Calculated properties

According to SG4, InNbHf₂C (P4/mmm, no. 123) has a ΔHf of -0.45 eV atom⁻¹.